Task: estimate the PET-OMat-S (machine-learned potential) result for carbon-site boron (BC) (next to 3 Hf and 3 Ti) in C$_{3}$Hf$_{2}$Ti (P$\bar{3}$m1) (1 in 12).
Answer: energy of substitution 1.16 eV

Task: estimate the PBE+D3(BJ) result for a sheet of SnPtS4 (P2/m) (2 layers).
Answer: cleavage energy E$_{cl}$ 0.44 J/m^2

Q: What does PBEsol give for the (11$\bar{2}$0) face of CdMgSSe (P3m1) (16.7 Å film)?
A: The electron affinity χ is 4.22 eV.

Task: estimate the SevenNet-0 (machine-learned potential) result for the (101) face of rutile-type O$_{2}$Si (9.0 Å film).
Answer: γ$_{surf}$ 1.76 J/m^2
Experiment gives O2Si (amorphous) a mean surface energy of 0.259 J/m² (296 K, surface in air, HF solution calorimetry).

Task: estimate the rigid-ion Morse (force field) result for Ba$_{2}$CaO$_{12}$SrZr$_{4}$ (I4/mmm).
Answer: highest Gamma-point phonon wavenumber of the calculated cell 967.7 cm-1

Q: What does PBE give for CHf$_{2}$N (C2/m)?
A: The minimum distance between any two atoms is 2.237 Å.

Q: What does PBE give for an atomically thin sheet of MoO$_{6}$W (Pmc2$_{1}$) (2 layers) (remark: doubtful)?
A: The ionisation energy is 8.62 eV.

Q: What does PBEsol give for O substituting for N (site 2 of 3) in HfTi4N5 (R-3m) (1 in 20)?
A: The a-axis length is 3.024 Å, the length of lattice vector c is 36.91 Å, the average distance from the dopant site to its 6 nearest neighbors is 2.231 Å and the relative variation of the volume per atom is 0.111 %.

Q: What does PBE give for BeCo$_{2}$Ti (Fm$\bar{3}$m)?
A: The ΔH$_{f}$ is -0.44 eV/atom.

Task: estimate the MACE-MPA-0 (machine-learned potential) result for a neutral missing nitrogen atom ($\mathrm{Va_{N}}$) (site 2 of 2) in hexagonal NV$_{2}$ (27-atom cell, N-rich).
Answer: formation energy E$_{f}$ 3.11 eV

Task: estimate the PBE result for Pb2SnS2Se (P3m1).
Answer: a-axis length 4.254 Å, length of lattice vector c 10.45 Å, density 6.855 g/cm³, average nearest-neighbor distance ⟨d$_{NN}$⟩ 2.957 Å and minimum distance between any two atoms 2.946 Å

Task: estimate the rev-vdW-DF2 result for alpha-CTa$_{2}$.
Answer: electronic DOS in a window of about ±0.2 eV centered on the Fermi energy 0.229 states/eV per atom and Fermi velocity averaged over the Fermi surface 4.634 10⁵ m/s

Task: estimate the rev-vdW-DF2 result for the (100) face of As$_{2}$BaCu$_{2}$ (I4/mmm) (10.5 Å film).
Answer: electronic DOS in a window of about ±0.2 eV centered on the Fermi energy 0.510 states/eV per atom

Q: What does PBEsol give for tin-site gallium (GaSn) in CSiSn$_{2}$ (P$\bar{4}$m2) (1 in 16)?
A: The energy of substitution is -0.22 eV.

Q: What does HSEsol give for an atomically thin sheet of MnPtS$_{3}$Se?
A: The calculated energy band gap is 0.89 eV.

Q: What does RPBE give for the (100) face of CSTi$_{4}$ (I$\bar{4}$m2) (8.9 Å film)?
A: The vacuum work function is 2.93 eV.

Q: What does PBEsol give for a neutral S vacancy (site 2 of 4) in Sn4S5Se3 (Cm) (24-atom cell)?
A: The average outward movement of the atoms coordinating the defect site is 0.072 Å and the greatest distance moved by any host atom is 0.559 Å.

Q: What does PBE give for CCsNS (Pnma)?
A: The calculated minimum direct energy gap is 4.353 eV.

Task: estimate the PBE+D4 result for the (10-10) surface of InGaS3 (R32) (7.4 Å film) (remark: doubtful: it includes the strain energy of another functional's geometry).
Answer: γ$_{surf}$ 0.32 J/m^2

Q: What does r2SCAN+rVV10 give for the (110) surface of B2 ScAg (Pm-3m) (7.2 Å film)?
A: The vacuum work function is 3.71 eV.

Task: estimate the PBE result for chromium-site rhenium (ReCr) in CrSi$_{2}$ (I4/mmm) (1 in 9).
Answer: electronic DOS in a window of about ±0.4 eV centered on the Fermi energy 0.161 states/eV per atom

Task: estimate the PBE result for the (010) face of AuGe$_{2}$Zn (Pmn2$_{1}$) (13.0 Å film).
Answer: vacuum work function 4.27 eV

Task: estimate the r2SCAN result for a neutral missing indium atom (VIn) (next to 3 As and 1 P) in AsIn$_{3}$P$_{2}$ (P3m1) (24-atom cell).
Answer: average outward movement of the atoms coordinating the defect site -0.242 Å and greatest distance moved by any host atom 0.258 Å

Task: estimate the r2SCAN+D3(BJ)-ATM result for nitrogen-site oxygen (ON) in wurtzite AlN (P6$_{3}$mc) (under +2.4% of biaxial strain in the (0001) plane, 1 in 24).
Answer: energy of substitution 0.55 eV

Task: estimate the PBEsol result for the (001) face of Al$_{3}$As$_{2}$Y$_{2}$ (C2/m) (7.0 Å film).
Answer: average nearest-neighbor distance ⟨d$_{NN}$⟩ 2.745 Å, slab thickness between the outermost nuclei 5.051 Å and minimum distance between any two atoms 2.611 Å

Task: estimate the PBE+D3 result for an atomically thin sheet of InSe (R3m) (3 layers).
Answer: calculated minimum direct energy gap 0.877 eV
In experiments on bulk InSe (rhombohedral, R3m), the smallest direct gap is 1.35 eV.

Q: What does PBE give for CoNi$_{3}$Si$_{8}$ (Pm$\bar{3}$m)?
A: The a-axis length is 5.404 Å.

Q: What does PBEsol give for the (100) face of As$_{2}$Mo (C2/m) (7.9 Å film)?
A: The calculated energy band gap is 0.00 eV.
When bulk As2Mo (C2/m) is measured, the band gap is 0 eV (a metal, no gap).

Task: estimate the r2SCAN result for Be2Cd2HgTe5 (R3m).
Answer: hole effective mass (harmonic mean over directions) 0.246 m₀

Q: What does PBEsol give for the (100) surface of beta-Sn (I41/amd) (17.3 Å film)?
A: The vacuum work function is 4.10 eV.
Experimentally, the (100) surface of Sn (I41/amd) has a work function of 4.4 eV ((100) face).

Q: What does PBEsol give for In substituting for As in Sr2CuAsO6 (Fm-3m) (1 in 4)?
A: The a-axis length is 7.753 Å, the average distance from the dopant site to its 6 nearest neighbors is 2.062 Å and the relative variation of the volume per atom is 3.133 %.

Task: estimate the PBEsol result for Sc2In2AlGaN6 (Cm).
Answer: density 5.168 g/cm³, average nearest-neighbor distance ⟨d$_{NN}$⟩ 2.011 Å, a-axis length 17.83 Å, unit-cell edge length b 3.388 Å, length of lattice vector c 5.323 Å and angle between the a and c axes of the conventional cell 90.22 deg